First-principles data

When Sr₂TaO₄ in No. 139 (+1.5% uniaxial strain along [100]) is calculated with r²SCAN, the c lattice constant is 12.61 Å, the density is 6.749 g cm⁻³, the average nearest-neighbor distance ⟨d_NN⟩ is 2.142 Å, the smallest first-neighbour distance of oxygen is 2.007 Å, the first-shell O bond distance (max.) is 2.045 Å and the average lateral strain is -0.290 %.
We ran r²SCAN+rVV10+SOC on SnPbCd₂Br₄I₄ in No. 2 and found that its reciprocal of the direction-averaged inverse hole effective mass is 1.132 m_e.
When TiGeO₄ in No. 113 is calculated with PBEsol, the calculated direct band gap is 1.445 eV.
We ran HSE06 on MgSnCl₆ in No. 148 and found that its elastic constant C33 is 62.96 GPa, its elastic constant C44 is 23.29 GPa, its longitudinal sound speed in the polycrystalline material is 4.044 km s⁻¹, its aggregate shear-wave velocity V_S is 2.474 km s⁻¹ and its Θ_D (elastic) is 281.4 K.